Simulation summary

crystal & symmetry & system & method & remark & computed direct band gap [eV] & experimental value \\
\hline
aluminum antimonide & - & +3% biaxial strain in the (001) plane & GW (G0W0@LDA) & - & 1.726 & unstrained AlSb (F-43m): smallest direct gap 2.15 eV \\
Cs3Bi & Fm-3m & on the lattice of Rb3Bi & HSE & - & 1.657 & - \\
cesium thallium trichloride & Fm-3m & -1% uniaxial strain along [110] & rSCAN & - & 1.796 & - \\
Cs2LiInCl6 (cesium lithium indium chloride) & R-3m & +1.6% biaxial strain in the (0001) plane, other dimensions held & GLLB-SC & - & 5.997 & - \\
CdI2-type hafnium disulphide & - & +3% biaxial strain in the (0001) plane, other dimensions held & GGA-PBE & - & 1.723 & - \\
Mo2 S1 Se2 Te1 & P3m1 & +0.8% biaxial strain in the (0001) plane & GGA-PBEsol & - & 0.751 & - \\
C6 Si5 Sn1 & P3m1 & - & GFN1-xTB (tight binding) & - & 2.543 & - \\
TiHf2S6 (titanium hafnium sulfide) & - & 2D sheet & PW91 & - & 0.613 & - \\
C1 K1 O2 & Pbam & +3% shear strain between [010] and [001] & revPBE & - & 2.831 & - \\
ScIn2GaO6 (scandium indium gallium oxide) & R3 & - & GW (G0W0@PBE) & - & 3.628 & - \\
Al3 As1 P1 Sb1 & P3m1 & - & BLYP & - & 0.506 & - \\
indium monoselenide & I4/mcm & - & GGA-PBE & doubtful: the gap is so narrow that the bands may be crossed or inverted & 0.036 & InSe (rhombohedral, R3m): smallest direct gap 1.35 eV \\